Compound, Space group, Case, Theory, Remark, Result
Cu2NiRh, I-4m2, "(100) surface, 5.5 Å thick", HSE06, -, density of states within about 0.2 eV of the Fermi energy 0.235 states/eV per atom; spin polarization P close to the Fermi level 9.10 %; maximum spin magnetic moment on a single atom 1.174 μB
CaCoGa4Ni2, R-3m, "(11-20) surface, 4.0 Å thick", HSE06, -, density of states within about 0.2 eV of the Fermi energy 0.488 states/eV per atom
C15 Co2Ti, Fd-3m, "Ba replacing Ti, on 1 of 8 sublattice sites", r²SCAN, -, density of states within about 0.4 eV of the Fermi energy 1.293 states/eV per atom
Ba2HfS2Se2, I4/mmm, "(001) surface, 16.2 Å thick", r²SCAN, -, γ_surf 0.31 J/m2
AsCa2H, Cmcm, -, GAM, -, calculated largest spacing between adjacent energy levels near the Fermi level 0.850 eV; calculated gap between the highest occupied and lowest unoccupied levels 0.850 eV
HfSbSc, P4/nmm, "Sn replacing Sb, on 1 of 8 sublattice sites", PBEsol, -, density of states within about 0.4 eV of the Fermi energy 0.788 states/eV per atom
BrCl3Sb, P1, "neutral missing Br atom (site 1 of 2), vs. pure elements, 30 atoms/cell", r2SCAN+D4, -, E_form 1.10 eV
RbCaSb, P4/nmm, -, HSE06, -, calculated bandgap energy 2.13 eV
Ga4MoVZr, I-4m2, -, HSE06, -, density of states within about 0.4 eV of the Fermi energy 0.393 states/eV per atom; Hill-averaged shear modulus GH 96.06 GPa; E_Hill 239.4 GPa; Γ-point frequency of the computational cell's topmost phonon branch 294.8 cm⁻¹; ν_VRH 0.246; polycrystalline longitudinal elastic wave velocity vl 6.028 km s⁻¹
Ag4Rb2S3, C2/m, "I replacing S (site 3 of 3), on 1 of 12 sublattice sites", HSE06, doubtful: it includes the strain energy of another functional's geometry, substitutional energy 0.66 eV
Ag3AuLa3, Imm2, "(100) surface, 9.3 Å thick", r2SCAN+SOC, -, workfunction 3.11 eV
Co3Se2Sn2, R-3m, -, HSE06, "doubtful: the run may have ended in a false, metastable or unconverged electronic or spin state", maximum spin magnetic moment on a single atom 0.492 μB